{"compound": "non-crystalline Ga2O3", "system": "Ga atom (with a share of the trapped electrons; neighbours O at 1.83, 1.87 and 1.97 Å; nearest metal Ga at 2.52 Å; 1.8 Å from the defect) at an O vacancy (charge 0; the missing O was bonded to 3 Ga; nearest metals Ga at 1.4 Å, Ga at 1.8 Å, Ga at 2.2 Å, Ga at 2.8 Å and Ga at 3.0 Å)", "method": "r²SCAN", "remark": "a learned potential made the glass", "Δns in the atomic sphere relative to the same atom without the defect": 0.09}
{"compound": "amorphous In-Zn oxide (In:Zn = 1:2)", "system": "Zn atom (with a share of the trapped electrons; neighbours O at 1.97, 2.03 and 2.06 Å; nearest metal In at 2.64 Å; 1.96 Å from the defect) at an O vacancy with one H 4.2 Å away (charge -1; as H on metal; the missing O was bonded to 2 In and 2 Zn; the metals nearest to the vacant site are In at 1.6 Å, Zn at 2.0 Å, Zn at 2.5 Å, In at 3.1 Å and Zn at 3.3 Å)", "method": "r²SCAN", "remark": "a learned potential made the glass; it may ionize in a larger cell; metals trap two of the electrons, and in HSE06 such forms are almost never as stable as charge +1", "Δns in the atomic sphere relative to the same atom without the defect": 0.07}
{"compound": "amorphous In-Ga-O with In:Ga = 1:1", "system": "Ga atom (with a share of the trapped electrons; neighbours O at 1.91, 1.95 and 2.02 Å; nearest metal In at 2.67 Å; 4.46 Å from the defect) at interstitial H (charge -1; as a hydroxyl; nearest metals Ga at 2.3 Å, Ga at 2.5 Å, In at 2.5 Å, In at 3.2 Å and In at 3.2 Å)", "method": "r²SCAN", "remark": "a learned potential made the glass; metals trap two of the electrons, and in HSE06 such forms are almost never as stable as charge +1; includes a lasting rearrangement of the glass", "Δns in the atomic sphere relative to the same atom without the defect": 0.14}
{"compound": "amorphous Ga-Zn-O with Ga:Zn = 2:1", "system": "Zn atom (with a share of the trapped electrons; neighbours O at 1.98, 2.06 and 2.22 Å; nearest metal Ga at 2.49 Å; 3.62 Å from the defect) at an O vacancy holding one H (charge -1; as H on metal; the missing O was bonded to 2 Ga and 1 Zn; nearest metals Ga at 1.7 Å, Zn at 2.0 Å, Ga at 2.5 Å, Zn at 3.0 Å and Ga at 3.1 Å)", "method": "r²SCAN", "remark": "a learned potential made the glass; metals trap two of the electrons", "Δns in the atomic sphere relative to the same atom without the defect": 0.05}